Crystal & Space group & Case & Functional & Remark & EA [eV] & measured \\
\hline
SnGeO₄ & Cmmm, #65 & (010)-oriented surface, 6.6 Å film & PBE & - & 6.4 & - \\
beta-NaS & P63/mmc & (11-20) surface, 11.1 Å film & PBEsol & - & 2.9 & - \\
MoSeTe & Pmma, #51 & 2D sheet, 2 layers & HSE06@PBE & - & 3.6 & - \\
monoclinic hafnia & - & (010)-oriented surface, 10.3 Å film & WC & - & 1.7 & HfO2 (phase not stated): electron affinity 2.5 eV \\
Ga₂In₃P₄As & Imm2, #44 & (010)-oriented surface, 8.1 Å film & LDA & - & 4.1 & - \\
rock-salt calcium sulphide & Fm-3m, #225 & (001)-oriented surface, 14.1 Å film & PW91 & - & 2.4 & - \\
InScYN₃ & - & (010) thin film, about 7 Å thick (on the ordered crystal's own axes), with Al for the outermost Y & SCAN & - & 3.8 & - \\
In₂SeS & R3m, #160 & 2D sheet, 1 layer & r2SCAN+rVV10 & doubtful & 4.4 & - \\
PtSnS₂Se₂ & C2/m, #12 & 2D sheet, 2 layers & LDA & - & 5.2 & - \\
wurtzite SiGe & P6₃mc, #186 & (11-20)-oriented surface, 9.9 Å film, hydrogen-capped & PBE & - & 3.3 & - \\
HfZrO4 & I41/a & (110) surface, 3.6 Å film & LDA & - & 2.8 & - \\
bismuth antimonide & R3m, #160 & (11-20)-oriented surface, 13.3 Å film & PBEsol & - & 4.3 & - \\
GeAsSe & - & 2D sheet & HSE06@PBE & - & 3.6 & - \\
SnGe3 & R3m & (11-20) surface, 10.6 Å film, hydrogen-capped & r2SCAN & - & 3.9 & - \\
Ba2PCl & R-3m & (11-20) surface, 6.9 Å film & r2SCAN & - & 2.0 & - \\
YTlS₂ & R-3m, #166 & (11-20)-oriented surface, 4.0 Å film & r2SCAN & - & 2.8 & - \\